crystal	case	theory	remark	result
amorphous oxide of Ga and Zn in the atomic ratio 1:2	O atom (bonded to 4 Zn at 1.89 to 2.12 Å), undefected host, quenched structure no. 4	r²SCAN	such values missed their lab check; a learned potential made the glass; the sign means little, as η is near 1	¹⁷O quadrupolar coupling constant C_Q 2.15 MHz; η (EFG) 0.92
amorphous oxide with a metal composition of In:Ga:Zn = 1:1:2	O atom (bonded to 1 In, 1 Ga and 1 Zn; 3.33 Å from the defect) at an O vacancy holding one H (charge -1; as H on metal; the missing O was bonded to 1 Ga and 2 Zn; nearest metals Zn at 1.6 Å, Ga at 1.7 Å, Zn at 2.1 Å, Zn at 3.2 Å and Ga at 3.3 Å)	LAK on r2SCAN geometries	such values missed their lab check; a learned potential made the glass; it may ionize in a larger cell; metals trap two of the electrons, and in HSE06 such forms are almost never as stable as charge +1; the sign means little, as η is near 1	¹⁷O quadrupolar coupling constant C_Q -4.62 MHz
amorphous oxide with a metal composition of In:Ga:Zn = 2:3:1	O atom (bonded to 2 In, 1 Ga and 1 Zn at 1.92 to 2.36 Å), undefected host, quenched structure no. 6	r²SCAN	such values missed their lab check; a learned potential made the glass; the sign means little, as η is near 1	¹⁷O quadrupolar coupling constant C_Q 1.32 MHz; η (EFG) 0.90
amorphous oxide of In and Zn in the atomic ratio 1:2	O atom (bonded to 4 In; 3.31 Å from the defect) at an O vacancy holding one H (charge +1; as H on metal; the missing O was bonded to 1 In and 3 Zn; nearest metals Zn at 1.7 Å, In at 1.9 Å, Zn at 2.2 Å, Zn at 2.7 Å and In at 3.3 Å)	r²SCAN	such values missed their lab check; a learned potential made the glass	¹⁷O quadrupolar coupling constant C_Q -2.77 MHz; η (EFG) 0.46
amorphous oxide with a metal composition of In:Ga:Zn = 1:1:4	O atom (bonded to 1 In and 2 Zn; 3.62 Å from the defect) at an O vacancy with one H 2.1 Å away (charge -1; as H on metal; the missing O was bonded to 1 Ga and 2 Zn; the metals nearest to the vacant site are Ga at 1.5 Å, Zn at 1.6 Å, Zn at 1.9 Å, Ga at 3.3 Å and Zn at 3.4 Å)	HSE06 on r2SCAN geometries	such values missed their lab check; a learned potential made the glass; it may ionize in a larger cell; metals trap two of the electrons, and in HSE06 such forms are almost never as stable as charge +1	¹⁷O quadrupolar coupling constant C_Q 3.70 MHz
melt-quenched amorphous InGaZnO₄ (quench rate 3 K/ps)	O atom (bonded to 3 In and 1 Ga; to 2 In and 1 Ga without the defect; 2.58 Å from the defect) at an O vacancy with one H 4.4 Å away (charge +1; as H on metal; the missing O was bonded to 2 Ga and 1 Zn; the metals nearest to the vacant site are Ga at 1.8 Å, Ga at 2.0 Å, Zn at 2.7 Å, Zn at 2.9 Å and Zn at 3.2 Å)	LAK on r2SCAN geometries	such values missed their lab check; a learned potential made the glass	¹⁷O quadrupolar coupling constant C_Q 3.15 MHz
amorphous oxide of Ga and Zn in the atomic ratio 2:1	O atom (bonded to 3 Ga; 3.14 Å from the defect) at interstitial H (charge -1; as a hydroxyl; nearest metals Ga at 2.3 Å, Zn at 2.4 Å, Ga at 2.5 Å, Ga at 2.5 Å and Zn at 2.7 Å)	r²SCAN	such values missed their lab check; a learned potential made the glass; metals trap two of the electrons; includes a lasting rearrangement of the glass	¹⁷O quadrupolar coupling constant C_Q 5.43 MHz; η (EFG) 0.20
amorphous oxide with a metal composition of In:Ga:Zn = 5:1:6	O atom (bonded to 1 In and 3 Zn; 2.96 Å from the defect) at an O vacancy (charge 0; the missing O was bonded to 2 In and 2 Zn; nearest metals In at 1.6 Å, In at 1.9 Å, Zn at 2.3 Å, Zn at 2.7 Å and Zn at 2.9 Å)	r²SCAN	such values missed their lab check; a learned potential made the glass	¹⁷O quadrupolar coupling constant C_Q -1.75 MHz; η (EFG) 0.68